First-principles data

PET-OMat-S (machine-learned potential) run on ZrTiSi2O8 [P1, No. 1] finished: energy of mixing from TiSiO4 and ZrSiO4 in the C2 structure = 3.639 meV/atom